Computed values

When InAlP2 (P-4m2) doped with beryllium to 6.8×10²⁰ cm⁻³ (6.25% of the aluminum sites) (periodically doped ordered alloy, neutral impurities, r2SCAN cell parameters from before doping, excluding SOC) is calculated with TASK on r2SCAN geometries (remark: the same calculation in HSE06 missed its lab check), the hole effective mass from the plasma frequency is 0.660 m_0 and the unscreened plasma energy ħω_p is 1.19 eV.

When the Lu_Hf–W_Hf pair in monoclinic HfO2 [P21/c, No. 14] (charge 0, spin 1/2, about C1 symmetry, nucleus: W with 7 O at 1.92 to 2.22 Å, part of the defect and with the most spin) is calculated with DD-PBE0 on HSE06 geometries (remark: transition-metal guests' couplings missed their lab check; much of the isotropic part may be the PAW potential's error; the PAW potential made test molecules' isotropic parts too large; the orbital term is left out, and may be large; the isotropic part lacks core polarization), the ¹⁸³W isotropic hyperfine coupling constant is -195 MHz.

When a hexagonal wurtzite Zn0.67Mg0.33O(0001) slab between the Al-terminated (001) surfaces of two RhAl electrodes shorted together (8 cation monolayers, ordered supercell with zigzag chains of the less abundant cation, CsCl-type RhAl strained to match the film in-plane, single-domain) is calculated with r2SCAN+rVV10 (remark: not checked against measurements), the mean out-of-plane polar shift between the cation and anion sublattices in the bulk is 0.61 angstrom.

We ran rev-vdW-DF2 on the band of the antisymmetric N-C stretch of CH3 bonded to N (2 modes per cell) at the reacting site after the step N-H* + SiMe2(NMe2)2 → N-SiMe(NMe2)2* + CH4 on β-Si3N4(0001) with 6.0 NH2 and 6.0 NH per nm² (1.5 nm² cell) (remark: such values missed their lab check in r2SCAN+rVV10; the product may have lower forms) and found that its harmonic freq. (intensity-weighted avg.) is 1165 cm^-1.

We ran r2SCAN with a full core hole on an O atom (neighbours In at 2.08 Å (which has 4 O), In at 2.11 Å (5 O), In at 2.17 Å (6 O)) in amorphous In2O3 (sample 7, generated by quenching, no defect introduced, smeared by 1 eV, energy axis anchored to the peak position measured for ZnO) (remark: such values missed their lab check; a learned potential made the glass) and found that its O K-edge absorption onset at a cross section of 0.25 Mb is 531.03 eV, its O K-edge absorption centroid position in the 528–548 eV window is 537.81 eV, its E_peak (O K-edge XAS, peak 1 of 3) is 533.1 eV, its photon energy of O K-edge absorption peak 2 of 3 is 537.6 eV and its energy position of peak 3 of 3 in the O K-edge absorption spectrum is 546.4 eV.

We ran HSE06-D3(BJ)//r2SCAN+rVV10 on the reaction H(g) + SiH2Cl* → SiH2* + HCl(g) (abstraction by a radical) at a surface Si atom on otherwise H-covered 2×1 surface of 3C-SiC(001) (H on an adjacent Si, 1.52 nm² surface cell) (remark: not checked against measurements) and found that its ΔE_ads before reaction (negative if bound) is -0.04 eV, its reaction energy after desorption of the gaseous product, relative to the separated reactants is 0.11 eV, its reaction energy ΔE, separated reactants → adsorbed products (before desorption) is -0.06 eV and its desorption energy E_des (gaseous product) is 0.17 eV.

We ran r2SCAN+rVV10 on one HF molecule in amorphous SiOₓ with x = 1.5 (modelled as Si44O66) (at one cell's lowest site, centred 2.63 Å from the nearest atom of the undisturbed glass, closest contact H to O 1.70 Å, at rest) (remark: the glass is a bond-switching model) and found that its highest harmonic vibrational wavenumber of the guest in the rigid glass is 3570 cm^-1, its 2nd highest harmonic vibrational wavenumber of the guest in the rigid glass is 760 cm^-1, its 3rd highest harmonic frequency from the guest-only partial Hessian is 610 cm^-1, its 4th largest harmonic wavenumber of the guest species with the host immobilized is 170 cm^-1, its 5th largest harmonic wavenumber of the guest species with the host immobilized is 90 cm^-1 and its 6th largest harmonic wavenumber of the guest species with the host immobilized is 50 cm^-1.

We ran rev-vdW-DF2 on the surface reaction cyclo[CH2CH2CHCHCH2CHCHCH]* -> cyclo[CH2CH2CHCHCHCHCHCH]* + H* on the (001) face of η2-CuAl, Al/Cu-terminated, in the b < c < a setting (remark: this method missed its lab check) and found that its reaction barrier measured from the adsorbed reactant is 0.89 eV.

When the Ag_i defect in hexagonal GaN (charge +2, spin 1/2, about Cs symmetry, nucleus: N with 4 Ga at 1.94 to 1.95 Å, 2.76 Å from the atom with the most spin) is calculated with PBEsol on HSE06 geometries, the isotropic ¹⁴N hfcc is 5.81 MHz, the ¹⁴N dipolar HFCC A_dip (A∥ = A_iso + 2A_dip) is 3.50 MHz, the ¹⁴N nuclear quadrupole coupling constant is 0.26 MHz and the integrated spin magnetization in the atom's Voronoi volume is 0.068 electrons.

We ran harmonic transition-state theory on optB88-vdW//rev-vdW-DF2 on the dissociation step *CHCCHCHC → *CCHCHC + *CH on the (111) facet of Pt (remark: the same calculation in rev-vdW-DF2 missed its lab check on barriers; the saddle has no imaginary mode on a rigid slab) and found that its log10(kf/s⁻¹) at 200 °C is -1.3, its log10(kf/s⁻¹) at 300 °C is 1.2, its log10(kf/s⁻¹) at 400 °C is 3.0 and its log10 of the site-normalized backward rate constant in s⁻¹ at unit coverages, 300 °C is -0.3.

We ran RPBE + harmonic transition-state theory on rescaled r2SCAN geometries and vibrations on an excess hydrogen atom in a-TaC (mean of per-cell values, not corrected for tunneling) (remark: not checked against measurements; the glass itself settled at a site, which makes this unsure; for H in metallic glasses such barriers are mostly above the measured ones; a learned potential made the glass; may be off by several orders of magnitude) and found that its log10 of the diffusion coefficient in m²/s at 25 °C is -30.5, its log10 of the diffusion coefficient in m²/s at 100 °C is -25.7 and its log10 of the diffusion coefficient in m²/s at 400 °C is -17.0.

We ran DD-PBE0 on HSE06 geometries on the Mg_Al–S_N pair in w-AlN (charge +1, spin 1/2, about Cs symmetry, nucleus: Mg with 4 N at 1.97 to 2.41 Å and 1 S at 2.35 Å, part of the defect, 2.12 Å from the atom with the most spin) (remark: the isotropic part lacks core polarization) and found that its ²⁵Mg isotropic hyperfine coupling constant is 2.29 MHz and its axial component b of the ²⁵Mg hyperfine tensor (A∥ = A_iso + 2b) is -2.05 MHz.

We ran r2SCAN+rVV10 on the reaction Si-O + NH3 → Si-NH2 + H-O of one molecule with one Si-O bond in BSG dielectric containing four boron atoms per 15 silicon atoms (represented by Si30B8O72) (attack on Si bonded to 4 O, cleaving one typical 1.61 Å bond to O that bridges 2 Si at 148°) (remark: this method missed its lab check on reaction energies; the glass is a bond-switching model) and found that its ΔEr with respect to the isolated gas molecule and the empty glass host (exothermic if < 0) is 1.05 eV.

We ran PBEsol on r2SCAN geometries on Bi dissolved in Nb2N [P-31m, No. 162] (rich limits from the elemental reference phases or the onset of spontaneous vacancy formation, neglecting secondary compound phases) (remark: the same calculation in r2SCAN missed its lab check; this route is in doubt) and found that its activation energy for Nb-vacancy-mediated diffusion at equilibrium under Nb-rich conditions, referenced to the most stable site is 5.82 eV and its Q (V_Nb mechanism, equilibrium, N-rich, from the most stable site) is 4.21 eV.

When t-phase Hf0.5Zr0.5O2 (P42/nmc) with 12.5% La (cation-site basis) and 3.12% compensating O vacancies (O-site basis) (in-plane lattice fixed to the polar phase's (001) plane at 0% biaxial strain, most stable orientation of this phase, one Hf14Zr14La4O62 special quasirandom structure) is calculated with r2SCAN+rVV10 (remark: this method missed its lab check; the tetragonal cell is distorted, and is tetragonal only on average), the total energy relative to the ferroelectric orthorhombic (Pca2_1) film is -15.5 meV per formula unit.

We ran r2SCAN+rVV10 on a Cl atom (bonded to Si, and to Ir of the surface) of intact adsorbed SiCl2 on bare Ir(111) (coverage 0.98 per nm²) (remark: at best metastable, as a reacted form is lower) and found that its d_Cl-Si is 2.16 angstrom, its r(Cl_ads–Ir_surf) is 2.55 angstrom and its height relative to the topmost heavy atom of the surface before adsorption is 2.6 angstrom.

We ran rev-vdW-DF2 with HSE06 band edges on the Ar_i defect in GaAl7N8 [Cm, No. 8] (ordered structure, atoms exchanged with the bulk elements) (remark: a lower state may be missing; not checked against measurements) and found that its energy of defect formation with the Fermi level at the gap centre is 9.46 eV and its ground-state defect charge for EF − EV = Eg/2 is 0.00 e.

When gaseous AlCl3(NH3) (name: amminetrichloroaluminium) is calculated with binary-encounter-Bethe (BEB) theory on G0W0 levels//ωB97X-D3(BJ) (remark: not checked against measurements), the electron collisional ionisation rate coefficient in a Maxwellian plasma with kT_e = 2 eV is 3.1e-16 m³/s, the electron collisional ionisation rate coefficient in a Maxwellian plasma with kT_e = 3 eV is 3.1e-15 m³/s, the electron collisional ionisation rate coefficient in a Maxwellian plasma with kT_e = 5 eV is 2.2e-14 m³/s and the electron collisional ionisation rate coefficient in a Maxwellian plasma with kT_e = 10 eV is 1.2e-13 m³/s.

We ran HSE06 on the Ga_Al–V_Al pair in alpha-Al2O3 (charge -1, spin 1, about C1 symmetry, nucleus: O with 3 Al at 1.87 to 1.99 Å, with the most spin) and found that its ¹⁷O isotropic hyperfine coupling constant is -26.7 MHz, its A_dip(¹⁷O) (A∥ = A_iso + 2A_dip) is -62.2 MHz, its ¹⁷O NQCC is -13.1 MHz, its asymmetry of the EFG tensor is 0.21, its integrated spin magnetization in the atom's Voronoi volume is 0.804 electrons and its integrated s spin density inside the atomic PAW sphere is 0.013 electrons.

When polar orthorhombic Hf0.5Zr0.5O2 (space group Pca2₁) (in-plane lattice fixed to the polar phase's (101) plane at +1% biaxial strain, most stable orientation of this phase, one Hf16Zr16O64 special quasirandom structure) is calculated with LDA (remark: not checked against measurements), the min(apc, bpc, cpc) is 5.008 angstrom, the intermediate pseudocubic lattice constant is 5.047 angstrom and the longest cell edge in the pseudocubic setting is 5.215 angstrom.

When the gas-phase ligand exchange GeH3CH2CH3 + Zn(C2H5)2 → GeH2(CH2CH3)2 + ZnH(C2H5) is calculated with ωB97X-D3(BJ), the ΔS_rxn at 298 K and 1 bar is -16.2 J/(mol K) and the zero-point energy correction to the reaction enthalpy is 0.1 kJ/mol.

We ran HSE06 ΔSCF on r2SCAN geometries on a Ga atom (neighbours O at 1.83, 1.87, 1.87 and 2.29 Å; H at 1.73 Å; nearest metal Ga at 3.09 Å; 1.73 Å from the defect) at an O vacancy holding two H (charge +2; as one H on metal and a hydroxyl; the missing O was bonded to 3 Ga; nearest metals Ga at 1.9 Å, Ga at 2.0 Å, Ga at 2.4 Å, In at 3.3 Å and Ga at 3.3 Å) in amorphous In-Ga oxide (In:Ga = 1:1) (remark: not checked against measurements; a learned potential made the glass; without the cell's charged background, about 0.2 eV higher per unit of positive charge) and found that its EB(Ga 2p) − ⟨EB(Ga 2p, defect-free film)⟩ is 0.72 eV.

We ran RPBE on PBEsol geometries on Ag solute substituting for Au at the 60° dislocation with Burgers vector 1/2⟨110⟩ in Au [Fm-3m, No. 225] (dislocation with b = 1/2⟨110⟩ lying along ⟨110⟩ in the (111) slip plane, defect–image distance 8.7 Å along the line) (remark: the same calculation in r2SCAN missed its lab check in other metals; only the best place tried, as it's hardly bound or is repelled) and found that its Eb to the dislocation, positive if attractive is 0.02 eV.

When the ligand-exchange pathway from Ga(C2H5)3 + In(CH3)3 to Ga(C2H5)2(CH3) + In(C2H5)(CH3)2 in the gas phase is calculated with r2SCAN-D4//ωB97X-D3(BJ) (remark: not checked against measurements), the H(products) − H(reactants) at 298 K is 0.6 kJ/mol.